Computed values

Ti2Co (I4/mcm, tetragonal) by PET-OMat-S (machine-learned potential) (remark: without LO-TO splitting) => highest zone-center phonon frequency 278 cm⁻¹